Calculated properties

According to r2SCAN+rVV10, LiYGe (P6̄2m) has a density of 4.60 g/cc, an energy relative to the most stable decomposition products of -85 meV atom⁻¹, a crystal binding energy relative to isolated atoms of 4.17 eV atom⁻¹ and a DOS at the Fermi level of 0.04 per eV per atom.

According to DFT (r2SCAN), Ta3Nb2Ru (Imma) has a K0 of 215 GPa.

At the hybrid DFT (HSE06) level, PbMg(BO3)2 (R-3) shows a computed min. direct gap of 3.92 eV.

At the r2SCAN+U level, Li₄Co₃Ti₃O₇(TeO₆)(TeO₃) (Cm) shows a magnetic moment per atom of 0.00 μB per atom.

According to DFT (r2SCAN), the NiGeTeO₆(0001) surface (P312) has a surface energy γ of 0.79 J m-2.

According to DFT (r2SCAN), Mn₅Ga₂Si (I4/mmm) has an atomic volume of 12.8 Å³/atom.

At the DFT (r2SCAN) level, Sr₂SnBi₂ (Immm) shows a K0 of 38 GPa.

At the r2SCAN, against HSE06's band edges level, a Cr_Sn center in Sn₂GeSi (I4̄2d) shows an acceptor ionization energy of 0.22 eV and a depth of the deepest CTL from the closest band edge of 0.22 eV.